According to r²SCAN, tetragonal Ta54B (P4/mmm, #123) (NM calculation) has a formation energy of 0.0 eV/atom. At the r²SCAN level, monoclinic FeNbO4 (C2/m, #12) shows a formation energy of -2.4 eV/atom. According to r²SCAN, tetragonal SrMn2P2 (I4/mmm, #139) has a formation energy of -1.0 eV/atom. At the HSE06+D3 level, rhombohedral BiAsTeSe2 (R3m, #160) shows a formation energy of -0.2 eV/atom. At the r²SCAN level, monoclinic Ba2Cu3VS6 (C2/c, #15) shows a formation energy of -1.3 eV/atom. At the r²SCAN level, orthorhombic Cu3Co9O16 (C222, #21) shows a formation energy of -1.2 eV/atom. At the r²SCAN level, cubic Sc2ZrAg (Fm-3m, #225) shows a formation energy of 0.1 eV/atom. At the r²SCAN level, tetragonal BaAgTl3 (I4mm, #107) shows a formation energy of -0.3 eV/atom.